Crystal, Symmetry, System, Functional, Remark, Result
monoclinic Ga1 In1 O4 Zn1, P2/m, "N-on-O substitution adjacent to Zn on the Ga site, Ga and Zn ordered in rows, charge +3, spin 1/2, on the O site with 1 Ga and 3 In at a mean 2.15 Å, about C1 symmetry, nucleus: O with 1 N at 1.34 Å, 1 Zn at 2.10 Å and 1 In at 2.32 Å, 1.34 Å from the atom with the most spin", r²SCAN on HSE06 geometries, in a test radical the isotropic part was over 25% off the all-electron value, ¹⁷O hyperfine coupling (A_xx + A_yy + A_zz)/3 -28.3 MHz; ¹⁷O dipolar hyperfine coupling T (A∥ = a_iso + 2T) -31.8 MHz
surface reaction CH₃CH₂CH₂C(ads) → CH₃CH₂CHC(ads) + H(ads) on C49-TiSi₂(021) with Si termination (lattice parameters a < c < b), -, -, optB88-vdW//rev-vdW-DF2, not checked against measurements, "surface reaction energy ΔE, each adsorbate in its own cell 0.30 eV"
O₂ as a molecular interstitial in an amorphous oxide with cation composition In:Zn = 5:1, -, "at a site beside a void where it rests at charge 0 as a triplet O2 molecule, with O bonded to In at 2.64 Å, and O bonded to In at 2.47 Å, Fermi level at the conduction band minimum, against O2 gas", HSE, "a learned potential made the glass; not checked against measurements, and a related check on crystals missed; without dispersion; one site in one model; includes a lasting rearrangement of the glass", formation energy of the defect in the -2 charge state 0.49 eV
gaseous FCO⁻, -, "singlet, much stretched, anion of: fluoroformyl radical", ωB97X-D3(BJ), -, C partial atomic charge (Hirshfeld) -0.15 e; O partial atomic charge (Hirshfeld) -0.29 e; F partial atomic charge (Hirshfeld) -0.56 e
an isolated pair of neutral H and Br atoms, -, "lowest electronic state found, classical scattering by the repulsive part of the potential, by centre-of-mass energy", scalar-relativistic PBE0, not checked against measurements, diffusion cross section at 100 eV 0.922 Å²; diffusion cross section at 300 eV 0.405 Å²; diffusion cross section at 1000 eV 0.141 Å²; diffusion cross section at 3000 eV 0.0450 Å²
"TiO₂:Lu (rutile, 2 Lu_Ti + 1 V_O in 16 f.u.)", -, "lowest-energy configuration found, relaxed to zero stress, space group P1, parent rutile axes with a ≤ b", r²SCAN+rVV10, not checked against measurements; the rutile cell can't hold a distortion that may lower it; undoped rutile TiO2 comes out much too soft; includes local shifts around the defects, mean polar displacement Δ_Ti along a 0.044 Å; mean Ti polar displacement ⟨u_b⟩ 0.043 Å; mean polar off-centring of titanium along the c axis 0.016 Å
reaction 3 RhCp(CO)2(g) + 4/3 Si3H8(g) → Rh3Si4(s) + 3 CpH(g) + 6 CO(g) + 23/6 H2(g), -, -, CCSD(T) with measured sublimation enthalpies and rev-vdW-DF2's formation energy of the solid, -, enthalpy change of the reaction at 298 K -4.16 eV
"Si(100)-(2×1), with one OH and one H on each dimer, and every OH on the same side of the row", -, "reaction O-H* + SiH(NMe2)3 → O-SiH(NMe2)2* + HNMe2 (first ligand exchange), 1.18 nm² cell", HSE06-D3(BJ)//r²SCAN+rVV10 with a ωB97M-V cluster correction, not checked against measurements, E(pre-reaction complex) − E(surface) − E(gas-phase reactant) -0.81 eV; ΔE from infinitely separated reactants to infinitely separated products -1.26 eV; relative energy of the adsorbed product state before desorption (separated reactants = 0) -1.69 eV; E_des of the gas-phase product 0.43 eV
"tetragonal (P42/nmc) HfO2 with Gd on 3.12% of the cation sites, Sc on 3.12% of the cation sites and compensating vacancies on 1.56% of the O sites", -, "stress-free, one quasi-random Hf30GdScO63 cell", r²SCAN+rVV10, "the tetragonal cell is distorted, and is tetragonal only on average", ECN of O 3.4; mean O bond length 2.138 Å
gadolinium-doped wurtzite AlN (16.7% of cation sites), -, "film orientation (0001), biaxial strain -3%, one Al₄₀Gd₈N₄₈ SQS, switching path: uniform, via layered hexagonal", r²SCAN+rVV10, -, P_s along c (ΔP/2) 136.6 μC/cm²; mean distance moved by the anions relative to the cations 1.305 Å; anion effective charge Z_eff averaged over its displacement -2.89 e
a 5-atom Ag cluster on monolayer WS2, -, "lowest form found, unreacted with the surface", rev-vdW-DF2, the same calculation in r2SCAN+rVV10 missed its lab check; the program warned about an electronic state; a cluster changed between flat and heaped in this method; the flat form isn't level, "energy gain per atom on clustering of isolated adatoms (positive if clustering is favourable) 0.97 eV; energy to remove one atom from the cluster as an isolated adatom 1.26 eV; E_f/atom, referenced to the bulk metal 1.22 eV; cohesive energy per atom of the adsorbed cluster, including its bonding to the surface, vs. free atoms (positive = bound) 1.55 eV; splitting energy into 3-atom + 2-atom adsorbed clusters 1.40 eV"
bare monoclinic ZrO2(-111), -, "ordered monolayer of the thiol C8H18S (R-SH → RS* + H*, R = octyl, H* on a surface anion)", optB88-vdW on rev-vdW-DF2 geometries, "this kind of calculation missed its lab check; at one density or more, protons moved, so the layer isn't quite the equation's product", "surface coverage giving the lowest energy per molecule, out of 2.25 and 4.51 2.25 molecules/nm²"
amorphous oxide with a metal composition of In:Ga:Zn = 1:4:1, -, "Ga atom (bonded to 5 O; 3.36 Å from the defect) at an O vacancy holding one H (charge +1; as H on metal; the missing O was bonded to 1 In and 2 Ga; nearest metals Ga at 1.7 Å, Ga at 1.9 Å, In at 2.2 Å, Ga at 3.4 Å and In at 3.4 Å)", LAK on r²SCAN geometries, such values missed their lab check; a learned potential made the glass, C_Q(⁷¹Ga) -13.3 MHz
free argon atom, -, lowest-energy spin-unrestricted solution found, scalar-relativistic r²SCAN, -, net number of unpaired spins 0.00; highest occupied orbital energy -10.71 eV
the product complex of the gas-phase abstraction Rh(acac)(cod) + OH → Rh(cyclo[CH2CH2CHCHCH2CHCHCH])(acac) + H2O, -, "doublet; acac: acetylacetonate, cod: 1,5-cyclooctadiene", PBE0-D3(BJ)//ωB97X-D3(BJ), not checked against measurements, ΔH(298 K) relative to separated reactants -130.0 kJ mol⁻¹
an isolated pair of neutral Ne and Bi atoms, -, "lowest electronic state found, relative to the separate atoms", scalar-relativistic LDA, not checked against measurements, energy relative to the separated atoms at R = 0.25 Å 7981.4 eV; energy relative to the separated atoms at R = 0.3 Å 5141.6 eV; energy relative to the separated atoms at R = 0.35 Å 3478.2 eV; energy relative to the separated atoms at R = 0.4 Å 2443.4 eV; energy relative to the separated atoms at R = 0.45 Å 1757.8 eV; energy relative to the separated atoms at R = 0.5 Å 1284.6 eV
polar orthorhombic (Pca21) HfO2 with Ti on 6.25% of the cation sites, -, "(111) film at +3% biaxial strain, one quasi-random Hf30Ti2O64 cell, uniform polarization reversal with oxygen crossing the cation planes, through Pbcm", HSE06 on r²SCAN+rVV10 geometries, not checked against measurements, "transition-state energy for polarization switching, relative to the initial polar state 222.3 meV per formula unit"
clean Ir(111), -, "surface Ir atom (bonded to 9 Ir, and to C of the adsorbate; 0.1 Å above the adsorbate-free surface's top heavy atom; one of 2 alike) beside reacted GaMe3 (split into CH3Ga (on Ir) and 2 × CH3 (on Ir)), adsorbate coverage of 0.98 per nm²", r²SCAN+rVV10, other products may be lower, shortest Ir-Ir bond distance 2.70 Å; length of the longest iridium–iridium bond 2.78 Å; distance from surface Ir to the bonded C atom of the adsorbate 2.11 Å
substitutional B on one Sc site 4.8 Å below the Sc-terminated ScSi(010) surface, -, "axes c < a < b, B relaxes off the site", rev-vdW-DF2, "run without spin, though it may be magnetic", z(B) − z(top atoms of clean surface) -4.19 Å; off-site displacement of B 1.64 Å; B–Si NN distance 2.17 Å; B–Sc NN distance 2.41 Å; Bader charge of the boron atom -1.20 e; maximum relaxation distance of any host atom 0.43 Å
amorphous HfO₂ film between (110)-oriented tungsten electrodes, -, mean line of the regular W atoms inside the electrode in a stack, LAK ΔSCF on r²SCAN geometries, "one small model of the interface; the stack has a lower, rebuilt form", "W 4f7/2 core-electron binding energy (CEBE) from the Fermi level, with one-line calibration to experiment 31.16 eV"
amorphous oxide with a metal composition of In:Ga:Zn = 4:1:1, -, "O vacancy (charge +1; the missing O was bonded to 3 In and 1 Zn; nearest metals In at 2.0 Å, In at 2.3 Å, Zn at 2.4 Å, In at 2.4 Å and Zn at 3.2 Å)", HSE, not checked against measurements; a learned potential made the glass; it may ionize in a larger cell, E_q − ½(E_(q−1) + E_(q+1)) (> 0: charge state q never stable) 0.20 eV
a-SiO₂ with OH:Si = 1:6 (Si₃₆O₇₅H₆ cell), -, "reaction Si-OH + H2 → Si-H + H2O of one molecule with one Si-OH bond, one site selected for low TS energy, d(Si–O) = 1.62 Å, ∠Si–O–H = 114°, attacked Si with 4 O neighbors, leaving O with 1 H and 1 Si", PBE0-D3(BJ) on r²SCAN+rVV10 geometries, not checked against measurements; the glass is a bond-switching model, encounter complex energy relative to the infinitely separated molecule and glass -0.14 eV
"aqueous cleavage of the Ga-O bond of Ga(OH)2(H2O)-OZn(OH)(H2O)2 (a cluster model of an oxide of In, Ga, Zn or Sn, such as IGZO or ITO) by OH⁻", -, "3 extra explicit H2O, [etchant] = 1 M, hydrolysis pathway", ωB97M-V/SMD//B3LYP-D4, "this method missed its lab check; includes the metal's uptake of water; the metal may hold too few waters; forms with a further bridge, which can be much lower, were left out", reactant complex (RC) electronic energy relative to infinitely separated reactants -111.3 kJ mol⁻¹; E_el(TS) − ΣE_el(isolated reactants) for Ga–O cleavage -74.2 kJ mol⁻¹; ΔE_elec of the product complex vs. separated reactants -104.5 kJ mol⁻¹
3-atom Cu cluster on β-Si3N4(0001) with 6.0 Si-H and 6.0 NH per nm², -, adsorbed without reacting with the surface, GGA-PBEsol, "the same calculation in r2SCAN+rVV10 missed its lab check; rests on an intact structure that is metastable against reacting with the surface; the flat form may be barely stable, or a saddle", energy of the heaped or upright form less the flat-lying form -0.23 eV
CpH adsorbed on bare Rh(111), -, molecularly adsorbed at 1.01 per nm², vdW-DF2, -, "shortest interfacial C-Rh bond, adsorbate C to substrate Rh 2.19 Å"
α-Al₂O₃, R-3c, "C-on-Al substitution adjacent to a N-on-O substitution, charge -1, spin 1/2, about C1 symmetry, nucleus: O with 1 C at 1.44 Å and 3 Al at 1.95 to 2.12 Å, 1.44 Å from the atom with the most spin", r²SCAN on HSE06 geometries, this charge is never the stable one, ¹⁷O C_Q -8.56 MHz; integrated spin magnetization in the atom's Voronoi volume 0.051 electrons
4H-SiC, P63mc, "I on C's site, on the 2b site with 4 Si neighbours at a mean 1.88 Å, in the growth that favours it most, with chemical potentials relative to the elements of -1.06 eV for I and -0.59 eV for C", r²SCAN with HSE06 band edges, not converged with the cell's size; an unsure finite-size correction; not checked against measurements, formation energy in the +3 charge state with the Fermi level at the valence band maximum 5.00 eV
amorphous oxide with a metal composition of In:Ga:Zn = 1:3:2, -, "O atom (neighbours Ga at 1.82 Å (which has 5 O), Zn at 1.91 Å (4 O), Zn at 2.07 Å (5 O)), quenched structure 4, no defects, broadening of 1 eV, energy axis shifted so the ZnO peak matches experiment", r²SCAN with half a core hole, not checked against measurements; a learned potential made the glass, O K-edge XAS peak cross-section (1st of 4 peaks) 0.97 Mb; absolute height of the 2nd of 4 peaks in the oxygen K-edge absorption spectrum 1.03 Mb; O K-edge absorption cross section at the 3rd of 4 peaks 1.01 Mb; photoabsorption cross-section σ at O K-edge peak 4 of 4 0.46 Mb
cubic Mg1 O1, Fm-3m, "vacancy on the Mg sublattice adjacent to H at an interstitial site, charge +1, spin 1, about Cs symmetry, nucleus: O with 6 Mg at 2.08 to 2.14 Å, 5.11 Å from the atom with the most spin, mean of 2 alike", HSE, "HSE06, which gave the structure, may spread the hole too far", ¹⁷O hyperfine coupling (A_xx + A_yy + A_zz)/3 -1.06 MHz; ¹⁷O dipolar hyperfine coupling T (A∥ = a_iso + 2T) -2.80 MHz; ¹⁷O C_Q -0.76 MHz; EFG asymmetry parameter η 0.51; integrated spin magnetization in the atom's Voronoi volume 0.031 electrons; s-orbital spin population in the atom's PAW sphere 0.001 electrons
"zinc-blende ZnS(110), with one H2S for each top Zn, a third of them split into SH and H", -, "Hf atom (in C6H18HfN3; bonded to 3 N, and to 2 S of the surface) of the adsorbed product of the step S-H* + Hf(NMe2)4 → S-Hf(NMe2)3* + HNMe2, adsorbate coverage of 0.82 per nm²", r²SCAN on r²SCAN+rVV10 geometries, "the surface is metastable, as it has a lower form; the product may have lower forms", "atoms-in-molecules (AIM) charge on Hf in the ground state 2.28 e; final-state partial charge on Hf from Bader analysis, including the charge of the core hole 2.23 e; screening electrons gained by the adsorbate with the core hole (Bader count, which overstates charge transfer) 0.29"
"H transfer from adsorbed CH₃OH to adsorbed acac, giving Hacac* + CH₃O*, on Ru(10-15)", -, "Hacac: acetylacetone (enol), acac: acetylacetonate", harmonic transition-state theory on rev-vdW-DF2, this method missed its lab check on barriers, "common logarithm of the rate constant of the back reaction in s⁻¹ per site, at 300 °C and unit coverages 8.9"
the gas-phase dissociation IrF2Cl → IrFCl + F, -, -, PBE0-D3(BJ)//ωB97X-D3(BJ), not checked against measurements, bond dissociation energy (BDE) at 0 K 3.33 eV